{"compound": "3C-SiC", "system": "chlorine-for-carbon substitution, total magnetic moment 1 μB for q = +2 and 0 μB for q = +1", "method": "DD-r2SCAN", "remark": "such values missed their lab check", "reorganisation energy λ for q = +2, starting at the q = +1 equilibrium geometry [eV]": 0.13, "dimensionless Huang–Rhys coupling constant S for the defect relaxing in charge state +2 from its charge +1 geometry": 1.3, "effective phonon energy ħΩ in charge state +2, along the +2/+1 configuration coordinate [meV]": 69, "reorganisation energy λ for q = +1, starting at the q = +2 equilibrium geometry [eV]": 0.12, "dimensionless Huang–Rhys coupling constant S for the defect relaxing in charge state +1 from its charge +2 geometry": 1.3, "effective phonon energy ħΩ in charge state +1, along the +2/+1 configuration coordinate [meV]": 67}
{"compound": "reaction SiF3-OGa(OH)2(H2O) + H2O (aqueous Si–O cleavage, Ga silicate cluster model)", "system": "associative pathway in pure water, 3 extra explicit H2O", "method": "LC-ωPBE-D3(BJ)/SMD//B3LYP-D4", "remark": "this method missed its lab check; the metal has fewer neighbors than in many solids, so may react far more easily than its film; the metal may hold too few waters; forms with a further bridge, which can be much lower, were left out", "Δ‡G at 25 °C (greatest increase from the reactants or any preceding local minimum) [kJ mol⁻¹]": 41.5, "base-10 logarithm of the per-bond Eyring rate (s⁻¹) in neat water at 25 °C": 5.5}
{"compound": "Ag", "space_group": "Fm-3m", "system": "iridium on a silver site at a coherent twin boundary (CTB) on (111), with respect to the same site in the bulk", "method": "RPBE on rescaled r2SCAN geometries (VASP)", "remark": "not checked against measurements", "relative energy of the site with local hexagonal stacking at a distance of 0.0 Å from the middle of the fault [eV]": 0.024, "site energy at 2.4 Å from the fault center (cubic stacking) [eV]": 0.017}
{"compound": "the gas-phase dissociation Y(OH)(OiPr)2⁻ → Y(OiPr)2⁻ + OH", "method": "ωB97M-V//ωB97X-D3(BJ)", "remark": "not checked against measurements", "ΔE of dissociation at 0 K [eV]": 4.83}
{"compound": "cristobalite-like GeSe2", "space_group": "I-42d", "system": "iodine-for-selenium substitution, Δμi = 0 for all elements, relative to the elemental phases", "method": "rev-vdW-DF2 with HSE06 band edges", "remark": "not checked against measurements", "defect formation energy E^f for a mid-gap Fermi level [eV]": 0.79, "favored charge state for the Fermi level at the gap center [e]": 1}
{"compound": "the aqueous cleavage of the Si-N bond of SiF3-N(CH3)SiH3 (a cluster model of SiCN) by H3PO4", "system": "3 further explicit waters, etchant at 1 mol/L, associative path", "method": "LC-ωPBE-D3(BJ)/SMD//B3LYP-D4", "remark": "this method missed its lab check", "complexation free energy at 25 °C (reactant complex minus separated reactants) [kJ mol⁻¹]": 30.3, "free energy of the Si–O bond-forming transition state TS1 relative to the isolated reactants at 25 °C [kJ mol⁻¹]": 38.4, "free energy of intermediate 1 (adduct) at 25 °C with respect to the separated reactants [kJ mol⁻¹]": 15.4, "Gibbs free energy of the second transition state (H transfer) relative to the separated reactants at 25 °C [kJ mol⁻¹]": 27.4, "G(INT2, adduct) − G(separated reactants) at 25 °C [kJ mol⁻¹]": -17.8, "ΔG(isolated reactants → TS3) at 25 °C with the Si-O bond forming in TS3 [kJ mol⁻¹]": 7.2}
{"compound": "CH3CH2I* dissociation to CH2CH2I* + H* on CH2CHCHCH2/Mo(110) with 1.8 CH2CHCHCH2 species/nm²", "system": "surface cell area 1.12 nm²", "method": "optB88-vdW//rev-vdW-DF2", "remark": "the same calculation in rev-vdW-DF2 missed its lab check on clean surfaces' barriers; the layer has a lower arrangement that the search missed; the saddle is mainly another motion than the bond's breaking; further bonds break past the saddle", "forward activation barrier from the adsorbed reactant [eV]": 0.13}
{"compound": "Ni", "space_group": "Fm-3m", "system": "step edge parallel to [010] between (100) terraces, no reconstruction, monolayer-high, from the (301) vicinal surface with 5.2 Å wide terraces", "method": "DFT-PBEsol", "remark": "such dipoles came out smaller than the few measured ones", "dipole moment per step-edge period μ_step (positive for a work function decrease) [D]": 0.178}
{"compound": "monoclinic HfO2", "space_group": "P21/c", "system": "Si on Hf's site next to interstitial Cu, charge +2, spin 1/2, about C1 symmetry, nucleus: Si with 5 O at 1.65 to 1.84 Å and 1 Cu at 2.52 Å, part of the defect, 2.52 Å from the atom with the most spin", "method": "PBEsol on HSE06 geometries", "remark": "the isotropic part lacks core polarization", "²⁹Si Fermi contact term [MHz]": 8.01, "²⁹Si anisotropic hyperfine parameter b (with A∥ = a + 2b) [MHz]": -0.47}
{"compound": "α-cristobalite SiO2(101) with 4.9 single silanols per nm²", "system": "band of the bend of OH bonded to Al and Hf (one mode per cell) at the reacting site after the step Hf-O-H* + AlMe3 → Hf-O-AlMe2* + CH4 (earlier: HfCl4 binds at O-H and loses Cl as HCl, then H2O replaces the grafted group's Cl with OH, releasing HCl (three times)), 1.6 nm² cell", "method": "rev-vdW-DF2", "remark": "not checked against measurements; the product may have lower forms", "IR intensity per cell with the field normal to the surface [km/mol]": 110}
{"compound": "shorted PbZr0.5Ti0.5O3-based FeCAP (P4mm phase, (001) orientation) with V(001) electrodes", "system": "16 cation planes thick, ending in (Zr,Ti)O2 below and PbO above, ordered alloy, bcc V strained to fit the film, single domain, polarized away from the top interface", "method": "r2SCAN+rVV10", "remark": "the same calculation in HSE06 missed its lab check; the electrode is strained by up to 5.3%; an interface reacted; carriers spilled into the film in r2SCAN+rVV10, so barriers and fields reflect a pinned band edge, not the interface", "EC − EF at the interface that the polarisation points away from [eV]": 1.26, "electron Schottky barrier height with polarization pointing toward the interface [eV]": -0.31, "φBp at the interface where P points from the electrode into the film [eV]": 1.57, "hole Schottky barrier height with polarization pointing toward the interface [eV]": 3.14}
{"compound": "wet-etch step cleaving the Ge-H bond of GeH2(SiH3)-H (SiGe cluster model) with F⁻ and NH4⁺ in water", "system": "1 M pre-complexed etchant, +3 explicit H2O, direct reaction, no adduct formed", "method": "ωB97M-V/C-PCM//B3LYP-D4", "remark": "this method missed its lab check; the change with temperature is unreliable; ωB97M-V's barriers for Ge and SiGe are far above those from measured etch rates", "log10 of the pseudo-first-order Eyring rate constant per bond in s⁻¹ at 80 °C and 1 mol/L preassociated etchant": -10.1}
{"compound": "amorphous In-Ga-Zn-O (In:Ga:Zn = 2:1:1)", "system": "In atom (neighbours O at 2.06 and 2.10 Å; H at 2.04 Å; nearest metal Zn at 3.03 Å; 2.04 Å from the defect) with the most spin in its sphere at an O vacancy holding one H (charge 0; as H on metal; the missing O was bonded to 1 In, 1 Ga and 1 Zn; nearest metals Ga at 1.7 Å, Zn at 1.9 Å, In at 2.5 Å, In at 3.7 Å and In at 3.9 Å)", "method": "LAK on r2SCAN geometries", "remark": "a learned potential made the glass; it may ionize in a larger cell; this form is never the stable one in HSE06", "site-projected s spin magnetisation (PAW sphere) [electrons]": 0.235, "p contribution to the atom's net spin in its projector augmented-wave (PAW) sphere [electrons]": 0.090, "d-projected spin population within the atomic PAW sphere [electrons]": -0.009}
{"compound": "Ge(111), with one H on each top Ge atom", "system": "etch step (*Ge)GeH3 + H2O(g) → *GeH + GeH3(OH)(g) (H2O breaking the last Ge-Ge back bond), 1.25 nm² cell", "method": "r2SCAN+rVV10", "remark": "so low a frequency is only rough", "ν_imag(TS) (lower bound) [cm^-1]": 139}
{"compound": "sapphire (Al2O3)", "system": "carbon-for-aluminum substitution, total magnetic moment 2 μB for q = +3 and 1 μB for q = +2", "method": "HSE06 + one-dimensional multiphonon theory", "remark": "the repulsion is overstated; such values missed their lab check badly, and real capture can be far faster", "σp (direct multiphonon, 300 K, q = +2) [cm²]": 3.3e-23, "σp (direct multiphonon, 450 K, q = +2) [cm²]": 6.7e-22, "direct multiphonon hole capture coefficient at 300 K for the defect in charge state +2 [cm³/s]": 2.7e-16, "activation energy of the hole capture cross section near 300 K for charge state +2 [eV]": 0.20}
{"compound": "gaseous InCl2(NHtBu)", "system": "name: (tert-butylamido)dichloroindium", "method": "G0W0@ωB97X-D3(BJ)//ωB97X-D3(BJ)", "remark": "not checked against measurements", "vertical ionization energy from occupied level 8 (counted from the HOMO, degenerate levels as one) [eV]": 13.5, "vertical ionization energy from occupied level 9 (counted from the HOMO, degenerate levels as one) [eV]": 13.5, "vertical ionization energy from occupied level 10 (counted from the HOMO, degenerate levels as one) [eV]": 14.2, "vertical ionization energy from occupied level 11 (counted from the HOMO, degenerate levels as one) [eV]": 14.9, "vertical ionization energy from occupied level 12 (counted from the HOMO, degenerate levels as one) [eV]": 15.7, "vertical ionization energy from occupied level 13 (counted from the HOMO, degenerate levels as one) [eV]": 16.4}
{"compound": "In-Ga-O in the amorphous phase (In:Ga at. ratio 3:1)", "system": "In atom (bonded to 5 O; to 6 O without the defect; 3.87 Å from the defect) at interstitial H (charge -1; as H on metal; nearest metals In at 1.8 Å, In at 2.0 Å, Ga at 2.9 Å, In at 3.1 Å and In at 3.3 Å)", "method": "HSE06 on r2SCAN geometries", "remark": "such values missed their lab check, which had only other elements; a learned potential made the glass; usually not the lowest form at this charge", "¹¹⁵In C_Q [MHz]": -252}
{"compound": "bixbyite In2O3", "space_group": "Ia-3", "system": "bismuth-for-indium substitution, indium site of C2 point symmetry, charge q = +2, scattering from mobile carriers omitted", "method": "PBEsol (partly with r2SCAN force constants) + T-matrix and Boltzmann transport", "remark": "the same calculation in r2SCAN missed its lab check on dopants that give free carriers; the defect's scattering is probably a little low", "lattice contribution to the thermal conductivity at 300 K with 1 × 10¹⁷ defects per cm³ [W/(m K)]": 12.8, "lattice thermal conductivity κL (300 K, 1e18 defects/cm³) [W/(m K)]": 12.8, "phonon thermal conductivity at 300 K and a defect density of 1 × 10¹⁹ cm⁻³ [W/(m K)]": 12.7, "κph (T = 300 K, N_def = 1 × 10²⁰ cm⁻³) [W/(m K)]": 11.7, "phononic thermal conductivity at 300 K with 1 × 10²¹ defects per cubic centimetre [W/(m K)]": 8.10}
{"compound": "bare AlN(10-10) surface", "system": "surface Al atom (bonded to 3 N, and to F of the adsorbate; 0.2 Å above the adsorbate-free surface's top heavy atom) beside reacted MoF6 (split into F4Mo (on Al and N) and 2 × F (on Al)), coverage 1.08 × 10¹⁴ cm⁻²", "method": "r2SCAN ΔSCF on r2SCAN+rVV10 geometries", "remark": "its lab check passed, but had no case like this; its calibration, in a metal, may not carry over; other products may be lower", "Al 2p3/2 core ionization energy (relative to the vacuum level of the surface with no adsorbate, calibrated using one experimental peak) [eV]": 77.34}
{"compound": "transition state of the gas-phase protolysis MoCp2Cl2 + HI → MoCpCl2I + CpH", "system": "step 2 of 2 on the triplet surface", "method": "ωB97X-D3(BJ)", "length of the Mo–C bond that is cleaved in the reaction [Å]": 2.37, "Mo-C MBO (bond broken on reaction)": 1.39, "length of the H–I bond that is cleaved in the reaction [Å]": 2.93, "H-I MBO (bond broken on reaction)": 0.00, "separation of the molybdenum and iodine atoms between which the reaction forms a bond [Å]": 3.51, "Mayer bond index of the Mo-I bond that the reaction creates": 0.43}
{"compound": "BaTiO3", "space_group": "P4mm", "system": "tetragonal perovskite phase, stretched along [111] under uniaxial stress", "method": "DFT (r2SCAN)", "remark": "in r2SCAN the structure is unstable, or nearly so, even before it's strained", "lateral strain ε_lat parallel to [1-10] at 8.1% axial extension [%]": 1.1}
{"compound": "InAlP2 (space group P-4m2) in which Sn replaces 6.25% of the In atoms (6.8×10²⁰ cm⁻³)", "system": "atomically ordered alloy, neutral dopants on a regular lattice, r2SCAN cell of the dopant-free crystal, SOC off", "method": "HSE06 on r2SCAN geometries", "remark": "not checked against measurements; its carriers are neither clearly free nor bound", "Γ→Z conduction valley energy at fraction 0.21 relative to the conduction band edge (undoped host) [eV]": 0.135, "Δ(E_valley − E_CBM) on doping for the conduction valley at fraction 0.21 from Γ toward Z [eV]": 0.021, "energy of the R conduction valley above the CBM, undoped host [eV]": 0.323}
{"compound": "gas-phase electron-impact cleavage of Pd(OH)(Me-amd) into Pd(OH)⁺ plus neutral dimethylacetamidinate with 2 e⁻ in the final state", "system": "Me-amd: N,N'-dimethylacetamidinato", "method": "PBE0-D3(BJ)//ωB97X-D3(BJ)", "remark": "not checked against measurements", "thermochemical reaction threshold ΔE(0 K) [eV]": 11.56}
{"compound": "solid Na3(C7H18NSi)3 (C7H18NSi has SMILES CC(C)(C)[N-][Si](C)(C)C)", "system": "molecular crystal in P-1 with Z = 2 in the primitive cell, ordered approximant of a disordered structure", "method": "rev-vdW-DF2", "mass per unit volume [g/cm³]": 1.068}
{"compound": "amorphous In-Ga-Zn-O (In:Ga:Zn = 1:3:6)", "system": "Zn atom (bonded to 4 O; 3.31 Å from the defect) at interstitial H (charge -1; as H on metal; nearest metals Ga at 1.6 Å, Ga at 2.0 Å, Ga at 2.9 Å, In at 3.0 Å and Zn at 3.3 Å)", "method": "HSE06 on r2SCAN geometries", "remark": "such values missed their lab check; a learned potential made the glass; usually not the lowest form at this charge", "⁶⁷Zn quadrupole coupling C_Q (eQV_zz/h) [MHz]": -33.5}
{"compound": "single W atom inserted into an amorphous SiCN:H network with 21 at.% H", "system": "q = 0, ensemble mean over amorphous models, lowest-energy site in each", "method": "DD-PBE0 on r2SCAN geometries", "remark": "not checked against measurements; the glass is a bond-switching model; the guest binds to a flaw of the glass in some cells; the glass settled further in some cells", "solution energy relative to a free tungsten atom [eV]": -6.54}
{"compound": "amorphous In-Ga-Zn-O (In:Ga:Zn = 2:2:1)", "system": "O atom (bonded to 2 In and 1 Ga; 3.06 Å from the defect) at interstitial H (charge +1; as a hydroxyl; nearest metals In at 2.7 Å, Zn at 2.9 Å, In at 3.0 Å, Zn at 3.0 Å and In at 3.0 Å)", "method": "DFT (r2SCAN)", "remark": "not checked against measurements; a learned potential made the glass; includes a lasting rearrangement of the glass; without the cell's charged background, about 0.2 eV higher per unit of positive charge; with the core hole its sign may differ", "O 1s binding energy shift in the initial-state approximation, relative to the O mean in the pristine film [eV]": -0.29, "initial-state O 1s core-level binding energy shift relative to the same atom in the defect-free structure [eV]": -0.04}
{"compound": "one incorporated water molecule, molecular or as an OH pair, in amorphous Ga-Zn-O with atomic ratio Ga:Zn = 5:1", "method": "DFT (r2SCAN)", "remark": "a learned potential made the glass; not checked against measurements, and a related check on crystals missed", "site-to-site standard deviation beside voids of the dissociated-minus-intact energy (two hydroxyls minus whole molecule) [eV]": 0.23}
{"compound": "Nb", "space_group": "Im-3m", "system": "free-standing (110) nanofilm (thickness 3.99 nm), 17 atomic layers thick, [1-1-1] transport direction, T = 300 K", "method": "PBEsol + non-self-consistent spin-orbit coupling on rescaled r2SCAN geometries", "remark": "not checked against measurements; a lower magnetic state may have been missed", "ballistic-limit G/W [G₀/nm]": 77.4, "area-normalized ballistic conductance [×10¹⁵ S/m²]": 1.52, "bulk-normalized ballistic conductance per area": 0.792, "bulk-normalized conductivity (CRTA, same τ as bulk)": 0.676}
{"compound": "Al(CH3)2Cl* → Al(CH3)2* + Cl* on Al/Ni-terminated NiAl(110) with 7.5 Cl/nm² preadsorbed", "system": "surface cell area 0.94 nm²", "method": "harmonic transition-state theory on rev-vdW-DF2", "remark": "this method missed its lab check on clean surfaces' barriers; the layer rearranges into a higher form than its reference, and a lower one may exist; an adsorbed state may be short-lived; no saddle was found on the path; may be too fast, as any rise to the separated fragments isn't counted", "decadic logarithm of the forward rate coefficient in s⁻¹ at 200 °C": 4.2, "decadic logarithm of the forward rate coefficient in s⁻¹ at 300 °C": 5.9, "decadic logarithm of the forward rate coefficient in s⁻¹ at 400 °C": 7.1}
{"compound": "gaseous GeH2(SMe2)", "system": "name: (dimethyl sulfide)dihydridogermanium", "method": "G0W0@ωB97X-D3(BJ)//ωB97X-D3(BJ)", "remark": "not checked against measurements", "vertical ionization energy from occupied level 10 (counted from the HOMO, degenerate levels as one) [eV]": 20.7, "vertical ionization energy from occupied level 11 (counted from the HOMO, degenerate levels as one) [eV]": 23.7, "vertical ionization energy from occupied level 12 (counted from the HOMO, degenerate levels as one) [eV]": 26.1}
{"compound": "wz-AlN:Zn,Ge with 12.5% Zn and 12.5% Ge as percentages of all cation sites", "system": "no applied stress, one quasirandom Al36Zn6Ge6N48 supercell, lowest-energy route found for polarity inversion of 48 f.u., path unconstrained", "method": "HSE06 on r2SCAN+rVV10 geometries", "calculated Eg (at the transition state) [eV]": 3.35}